## monoclinic HfO₂(1̄11) hydroxylated to 2.3 terminal OH/nm² and 2.3 bridging OH/nm², reaction O-H* + MgCp2 → O-Mg(C5H5)* + CpH (first ligand exchange), 1.31 nm² surface cell
r²SCAN+rVV10 results
remark: this method missed its lab check on barriers; a higher saddle may lie on the way; a lower path may exist; other bonds change too
ΔETS (vs. separated reactants): -1.06 eV
activation barrier for the reverse reaction, starting from the adsorbed products: 0.94 eV

## bixbyite-structure Y₂O₃(111) fluorinated to 3.1 F per nm², ligand transfer F* + TiCl4 → Cl* + TiFCl3, which hands Cl to a top Y atom (originally bonded to 3 O and 3 F), surface unit cell of 1.94 nm²
rev-vdW-DF2//r²SCAN+rVV10 results
remark: r2SCAN+rVV10 missed its lab check on barriers; the products lie above the transition state; the saddle covers only part of the step
ΔETS (relative to the separated reactants): -1.08 eV

## (2×1) Si(100) with H on every dimer atom, one each, etch step (*Si)2(*SiH)SiH + H2O(g) + NH3(g) → (*Si)2(*SiH)Si(OH) + H2(g) + NH3(g) (H2O replacing H, with NH3 as the proton's relay), surface unit cell of 1.18 nm²
ωB97M-V//r²SCAN+rVV10 with a CCSD(T) cluster correction results
remark: r2SCAN+rVV10 missed its lab check on barriers; the saddle may be that of another motion
ΔETS (relative to the separated reactants): 0.38 eV

## glassy As₂Se₃, reaction As-As + HCl → As-Cl + H-As of one molecule with one As-As bond, lowest among the bonds of this kind examined
PBE0-D3(BJ) on r²SCAN+rVV10 geometries results
remark: barely checked against measurements; a learned potential made the glass; probably about 0.2 eV too low, to judge by coupled cluster on molecules; a higher saddle may lie on the way
E(TS) − E(free molecule) − E(empty glass): 0.56 eV

## hydrogenated amorphous silicon carbonitride (SiCN:H) with 21% H (modelled as Si46N32C26H28), reaction Si-H + H2 → Si-H + H2 of one molecule with one Si-H bond, at one 1.49 Å bond picked as typical, with the attacked Si bonded to 1 H, 1 N and 2 C, and the leaving H to 1 Si
rev-vdW-DF2 on r²SCAN+rVV10 geometries results
remark: barely checked against measurements; the glass is a bond-switching model; other bonds change too; this glass's gap and easiest reactions may be those of defects; probably about 0.2 eV too low, to judge by coupled cluster on molecules
E(TS) − E(free molecule) − E(empty glass): 2.53 eV
barrier to reaction from the molecule's energetically most favourable state beside the bond: 2.36 eV

## organosilicate glass (SiCOH) with 25% of its bridges as Si-CH₂-Si (Si₃₂C₁₆O₄₈H₃₂ model), reaction Si-C + H2S → Si-SH + H-C of one molecule with one Si-C bond, single site chosen for a low-energy product: bond length 1.9 Å, Si under attack with 1 O and 3 C neighbors, departing C with 2 H and 2 Si neighbors and angles to the bond of 108°, 109° and 117°
r²SCAN+rVV10 results
remark: barely checked against measurements; the glass is a bond-switching model; probably about 0.2 eV too low, to judge by coupled cluster on molecules
E(TS) − E(free molecule) − E(empty glass): 2.52 eV
barrier to reaction from the molecule's energetically most favourable state beside the bond: 2.66 eV

## glassy GeS₂, reaction S-S + HBr → S-Br + H-S of one molecule with one S-S bond, mean from a sample of 3 typical bonds
r²SCAN+rVV10 results
remark: barely checked against measurements; a learned potential made the glass; probably about 0.2 eV too low, to judge by coupled cluster on molecules; many such bonds gave no path; at some sites a higher saddle may lie on the way
E(TS) − E(free molecule) − E(empty glass): 1.25 eV
barrier to reaction from the molecule's energetically most favourable state beside the bond: 1.58 eV

## amorphous SiOCN (hydrogen content 11 at.%, cell composition Si₄₀O₄₀N₁₈C₁₀H₁₄), reaction Si-O + H2S → Si-SH + H-O of one molecule with one Si-O bond, one bond selected for low ETS, r = 1.63 Å, CN(attacked Si) = 4 O, CN(leaving O) = 2 Si, θ(Si–O–Si) = 144°
r²SCAN+rVV10 results
remark: barely checked against measurements; the glass is a bond-switching model; probably about 0.2 eV too low, to judge by coupled cluster on molecules
E(TS) − E(free molecule) − E(empty glass): 0.90 eV
barrier to reaction from the molecule's energetically most favourable state beside the bond: 1.53 eV

## β-Si₃N₄ (0001) slab with 6.0 surface NH₂ and 6.0 surface NH per square nanometer, etch step (*N)2(*NH)Si(NH2) + HF(g) + MeOH(g) → (*N)2(*NH)SiF + CH3OH(g) + NH3(g) (HF replacing NH2, with MeOH as the proton's relay), surface unit cell of 1.50 nm²
ωB97M-V//r²SCAN+rVV10 results
remark: r2SCAN+rVV10 missed its lab check on barriers
ΔETS (relative to the separated reactants): -0.28 eV
reverse activation barrier relative to the adsorbed products: 1.50 eV

## silicon-rich hydrogenated amorphous silicon nitride (SiN:H) with 13% H (modelled as Si52N56H16), reaction Si-Si + NH3 → Si-NH2 + H-Si of one molecule with one Si-Si bond, at one 2.37 Å bond picked for a low product, with the attacked Si bonded to 3 N and 1 Si, and the leaving Si to 3 N and 1 Si at angles of 98°, 98° and 117° to the bond
r²SCAN on r²SCAN+rVV10 geometries results
remark: barely checked against measurements; the glass is a bond-switching model; other bonds change too; probably about 0.2 eV too low, to judge by coupled cluster on molecules
E(TS) − E(free molecule) − E(empty glass): 3.34 eV

## α-cristobalite SiO2(101) with 4.9 single silanols per nm², reaction O-W(NtBu)2(NMe2)* + H → O-W(NtBu)2* + HNMe2 (ligand's removal by a hydrogen atom; following O-H* + W(NtBu)2(NMe2)2 → O-W(NtBu)2(NMe2)* + HNMe2; the grafted W is bonded to one O of the surface), 1.63 nm² cell
HSE06-D3(BJ)//r²SCAN+rVV10 results
remark: not checked against measurements
ΔETS (vs. separated reactants): -0.32 eV
activation barrier for the reverse reaction, starting from the adsorbed products: 1.43 eV
overall energy barrier including desorption (largest rise from any state to a subsequent one): 1.47 eV

## amorphous CaMgSi2O6, reaction Ca-O + NH3 → Ca-NH2 + H-O of one molecule with one Ca-O bond, at one 2.31 Å bond picked for a low transition state and for a low product, with the attacked Ca bonded to 6 O, and the leaving O to 1 Si and 2 Ca at angles of 108° and 132° to the bond
r²SCAN on r²SCAN+rVV10 geometries results
remark: barely checked against measurements; a learned potential made the glass; other bonds change too; probably about 0.2 eV too low, to judge by coupled cluster on molecules; the search is unsure in glasses with a metal; the attacked bond doesn't fully break
E(TS) − E(free molecule) − E(empty glass): 0.89 eV

## glassy ZrSiO₄, reaction Zr-O + NH3 → Zr-NH2 + H-O of one molecule with one Zr-O bond, reaction at one typical 2.24 Å bond, where the attacked Zr has 6 O ligands and the departing O binds 1 Si and 2 Zr at 106° and 129° to that bond
r²SCAN on r²SCAN+rVV10 geometries results
remark: barely checked against measurements; a learned potential made the glass; other bonds change too; probably about 0.2 eV too low, to judge by coupled cluster on molecules; the search is unsure in glasses with a metal; the attacked bond doesn't fully break
E(TS) − E(free molecule) − E(empty glass): 2.69 eV

## SiO₂ glass with six Si atoms per OH group (represented by Si₃₆O₇₅H₆), reaction Si-OH + CH3OH → Si-OCH3 + H2O of one molecule with one Si-OH bond, mean from a sample of 3 typical bonds
PBE0-D3(BJ) on r²SCAN+rVV10 geometries results
remark: barely checked against measurements; the glass is a bond-switching model; probably about 0.2 eV too low, to judge by coupled cluster on molecules; at some sites a higher saddle may lie on the way
E(TS) − E(free molecule) − E(empty glass): 1.13 eV

## amorphous InGaZnO4, reaction Ga-O + NH3 → Ga-NH2 + H-O of one molecule with one Ga-O bond, at one 1.85 Å bond picked for a low product, with the attacked Ga bonded to 5 O, and the leaving O to 1 Ga and 2 In at angles of 97° and 150° to the bond
r²SCAN+rVV10 results
remark: barely checked against measurements; a learned potential made the glass; other bonds change too; probably about 0.2 eV too low, to judge by coupled cluster on molecules; the search is unsure in glasses with a metal; the attacked bond doesn't fully break; includes a lasting rearrangement of the glass
E(TS) − E(free molecule) − E(empty glass): 1.22 eV

## glassy Y₂Si₂O₇, reaction Si-O + NH3 → Si-NH2 + H-O of one molecule with one Si-O bond, scission of one typical 1.64 Å bond, first shell of attacked Si: 4 O, of departing O: 1 Si + 2 Y, O-centered angles involving this bond 121° and 128°
rev-vdW-DF2 on r²SCAN+rVV10 geometries results
remark: barely checked against measurements; a learned potential made the glass; other bonds change too; probably about 0.2 eV too low, to judge by coupled cluster on molecules; the search is unsure in glasses with a metal; the highest of 4 saddles; the H passes by way of another atom; a higher saddle may lie on the way
E(TS) − E(free molecule) − E(empty glass): 2.42 eV

## phosphorus-doped oxide (PSG) with 1 P per 8 Si (Si₃₂P₄O₇₄ cell), reaction Si-O + H2S → Si-SH + H-O of one molecule with one Si-O bond, representative scissile bond of 1.61 Å, attacked Si center 4-fold coordinated by O, departing O 2-fold by Si with a bond angle of 158°
rev-vdW-DF2 on r²SCAN+rVV10 geometries results
remark: barely checked against measurements; the glass is a bond-switching model; probably about 0.2 eV too low, to judge by coupled cluster on molecules
E(TS) − E(free molecule) − E(empty glass): 2.22 eV
barrier to reaction from the molecule's energetically most favourable state beside the bond: 2.36 eV

## glassy Nb₂O₅, reaction Nb-O + HF → Nb-F + H-O of one molecule with one Nb-O bond, mean from a sample of 3 typical bonds
PBE0-D3(BJ) on r²SCAN+rVV10 geometries results
remark: barely checked against measurements; a learned potential made the glass; probably about 0.2 eV too low, to judge by coupled cluster on molecules; the search is unsure in glasses with a metal; many such bonds gave no path; at some sites the attacked bond doesn't fully break; at some sites a higher saddle may lie on the way
E(TS) − E(free molecule) − E(empty glass): 0.59 eV

## amorphous H₁₂Si₁₀₈ (a-Si:H, 10 at.% H), reaction Si-H + CH3OH → Si-OCH3 + H2 of one molecule with one Si-H bond, typical bond of 1.49 Å, target Si with 1 H and 3 Si neighbours, departing H with 1 Si neighbours
rev-vdW-DF2 on r²SCAN+rVV10 geometries results
remark: barely checked against measurements; a learned potential made the glass; some cells of the glass have a lower form; probably about 0.2 eV too low, to judge by coupled cluster on molecules
E(TS) − E(free molecule) − E(empty glass): 1.56 eV

## amorphous Hf2Si2O5N2, reaction Hf-N + H2 → Hf-H + H-N of one molecule with one Hf-N bond, at one 2.41 Å bond picked as typical, with the attacked Hf bonded to 5 O and 3 N, and the leaving N to 2 Si and 2 Hf at angles of 90°, 97° and 129° to the bond
rev-vdW-DF2 on r²SCAN+rVV10 geometries results
remark: barely checked against measurements; a learned potential made the glass; other bonds change too; probably about 0.2 eV too low, to judge by coupled cluster on molecules; the search is unsure in glasses with a metal; the attacked bond doesn't fully break; the product is barely a minimum
E(TS) − E(free molecule) − E(empty glass): 2.42 eV
barrier to reaction from the molecule's energetically most favourable state beside the bond: 1.94 eV

## glassy Zr₂Al₂O₇, reaction Al-O + H2 → Al-H + H-O of one molecule with one Al-O bond, mean from a sample of 3 typical bonds
PBE0-D3(BJ) on r²SCAN+rVV10 geometries results
remark: barely checked against measurements; a learned potential made the glass; probably about 0.2 eV too low, to judge by coupled cluster on molecules; the search is unsure in glasses with a metal; many such bonds gave no path; at some sites the attacked bond doesn't fully break; at some sites a higher saddle may lie on the way
E(TS) − E(free molecule) − E(empty glass): 1.97 eV

## Si₃₀B₈O₇₂ model of borosilicate glass with four B for every 15 Si, reaction Si-O + H2 → Si-H + H-O of one molecule with one Si-O bond, at one 1.63 Å bond picked for a low transition state and for a low product, with the attacked Si bonded to 4 O, and the leaving O to 1 B and 1 Si at an angle of 137° to the bond
r²SCAN on r²SCAN+rVV10 geometries results
remark: barely checked against measurements; the glass is a bond-switching model; probably about 0.2 eV too low, to judge by coupled cluster on molecules
E(TS) − E(free molecule) − E(empty glass): 2.20 eV
barrier to reaction from the molecule's energetically most favourable state beside the bond: 2.03 eV

## amorphous SiOₓ with x = 1.75 (modelled as Si40O70), reaction Si-Si + NH3 → Si-NH2 + H-Si of one molecule with one Si-Si bond, at one 2.31 Å bond picked as typical, with the attacked Si bonded to 3 O and 1 Si, and the leaving Si to 3 O and 1 Si at angles of 104°, 112° and 113° to the bond
rev-vdW-DF2 on r²SCAN+rVV10 geometries results
remark: barely checked against measurements; the glass is a bond-switching model; other bonds change too; probably about 0.2 eV too low, to judge by coupled cluster on molecules
E(TS) − E(free molecule) − E(empty glass): 3.30 eV

## glassy SnO₂, reaction Sn-O + HBr → Sn-Br + H-O of one molecule with one Sn-O bond, for one representative 2.05 Å Sn–O bond, attacked Sn coordinated by 6 O, leaving O by 3 Sn, at 102° and 130° to the breaking bond
PBE0-D3(BJ) on r²SCAN+rVV10 geometries results
remark: barely checked against measurements; a learned potential made the glass; other bonds change too; probably about 0.2 eV too low, to judge by coupled cluster on molecules; the search is unsure in glasses with a metal; includes a lasting rearrangement of the glass
E(TS) − E(free molecule) − E(empty glass): 4.44 eV

## glassy WO₃, reaction W-O + H2S → W-SH + H-O of one molecule with one W-O bond, mean from a sample of 3 typical bonds
r²SCAN on r²SCAN+rVV10 geometries results
remark: barely checked against measurements; a learned potential made the glass; its cells are open ones, with large voids; probably about 0.2 eV too low, to judge by coupled cluster on molecules; the search is unsure in glasses with a metal; at some sites the attacked bond doesn't fully break; at some sites a higher saddle may lie on the way
E(TS) − E(free molecule) − E(empty glass): 0.86 eV

## (2×1) Ge(100) with H on every dimer atom, one each, etch step (*Ge)2GeBr2 + Br(g) → (*Ge)GeBr3 + *Ge• (Br• breaking the Ge-Ge back bond; once the site has reacted with 1 HBr), surface unit cell of 1.28 nm²
RPBE//r²SCAN+rVV10 results
remark: r2SCAN+rVV10 missed its lab check on barriers; a barrierless path may exist; its electronic state is in doubt; semilocal DFT tends to lower or remove radicals' barriers; the path was followed in a higher electronic state; the saddle covers only part of the step; without the halogen atom's spin-orbit coupling
ΔETS (relative to the separated reactants): -0.79 eV

## hydroxylated wurtzite ZnO(0001) (5.6 bridging OH nm⁻²), reaction OH* + N2H4 → NHNH2* + H2O (surface group's replacement), surface cell area 1.08 nm²
RPBE//r²SCAN+rVV10 results
remark: not checked against measurements; the polar slab has an unscreened field; the product isn't quite the equation's
energy of the transition state above the separated reactants: -0.54 eV
Ea,rev (from adsorbed products): 0.07 eV

## amorphous Si₂₈B₆P₄O₇₅ (BPSG, 3 B : 2 P : 14 Si), reaction P=O + H2 → P(H)-OH of one molecule with one P=O bond, at a representative 1.45 Å P=O bond, attack at the P of the PO₄ unit with bonds of 1.45, 1.56, 1.56 and 1.58 Å, double-bond O linked to 1 P
rev-vdW-DF2 on r²SCAN+rVV10 geometries results
remark: barely checked against measurements; the glass is a bond-switching model; probably about 0.2 eV too low, to judge by coupled cluster on molecules
E(TS) − E(free molecule) − E(empty glass): 2.13 eV
barrier to reaction from the molecule's energetically most favourable state beside the bond: 1.78 eV

## clean GaN(10-10), with one Mg atom in the nearest like top site that isn't bonded to the site, reaction NH3(g) → NH2* + H* (dissociative adsorption; NH2 goes to the Ga atom and H to the N atom) at two bonded surface atoms (bare Ga and bare N), 1.32 nm² cell
r²SCAN+rVV10 results
remark: this method missed its lab check on barriers
energy of the transition state above the separated reactants: -0.67 eV
reverse barrier height Eb,rev: 1.72 eV

## amorphous SiBCN (hydrogen content 8 at.%, cell composition Si₂₈B₂₄N₅₄C₈H₁₀), reaction B-C + CH3OH → B-OCH3 + H-C of one molecule with one B-C bond, for cleavage of one typical 1.55 Å bond between the attacked B center with 2 N and 1 C ligands and a leaving C shared by 2 B and 2 Si at 99, 111 and 118 degrees to that bond
PBE0-D3(BJ) on r²SCAN+rVV10 geometries results
remark: barely checked against measurements; the glass is a bond-switching model; this glass's gap and easiest reactions may be those of defects; probably about 0.2 eV too low, to judge by coupled cluster on molecules
E(TS) − E(free molecule) − E(empty glass): 1.65 eV
barrier to reaction from the molecule's energetically most favourable state beside the bond: 2.39 eV

## La₂O₃ (0001) (hexagonal, hydroxylated, 10.0 OH/nm²), reaction O-H* + TiCl4 → O-TiCl3* + HCl (first ligand exchange), surface cell area 1.20 nm²
HSE06-D3(BJ)//r²SCAN+rVV10 results
remark: r2SCAN+rVV10 missed its lab check on barriers; the products lie above the transition state; the saddle covers only part of the step
energy of the transition state above the separated reactants: -3.14 eV

## glassy LaAlO₃, reaction Al-O + H2O → Al-OH + H-O of one molecule with one Al-O bond, at one 1.76 Å bond picked for a low transition state and for a low product, with the attacked Al bonded to 4 O, and the leaving O to 2 Al and 1 La at angles of 95° and 121° to the bond
PBE0-D3(BJ) on r²SCAN+rVV10 geometries results
remark: barely checked against measurements; a learned potential made the glass; other bonds change too; probably about 0.2 eV too low, to judge by coupled cluster on molecules; the search is unsure in glasses with a metal; the attacked bond doesn't fully break; the energy may include a settling of the glass
E(TS) − E(free molecule) − E(empty glass): -0.39 eV